Calculated properties

| formula | system | theory | remark | Arrhenius desorption activation energy of the intact molecule at 250 °C [eV] | log10 of the rate coefficient for molecular desorption in s⁻¹ at 150 °C | log10 of the rate coefficient for molecular desorption in s⁻¹ at 250 °C |
|---|---|---|---|---|---|---|
| hydroxylated m-HfO2(-111) (2.3 terminal OH/nm², 2.3 bridging OH/nm²) | Mo(CO)6 adsorbed, 1.31 nm² supercell | transition-state theory on rev-vdW-DF2//r²SCAN+rVV10 | not checked against measurements | 0.53 | 11.3 | 12.5 |